Computed values

HfO2 in P42/nmc (+4.5% shear strain between [001] and [110]) was studied in hybrid DFT (HSE06) (remark: doubtful: two programs disagree under PBEsol), where its mean distance to the nearest neighbour equals 2.046 Å, its shortest distance from O to its first shell of neighbours equals 2.046 Å and its longest distance from O to its first shell of neighbours equals 2.057 Å.
Within DFT-PBEsol, CuSn₂Sb₃ in Cm, no. 8 (+1% biaxial strain in the (001) plane, other dimensions held) is found to have a density of states within about 0.4 eV of the Fermi level of 0.239 states/eV per atom, an energy relative to the unstrained cell of 2.143 meV/atom and a mean in-plane stress, positive in tension of 1.113 GPa.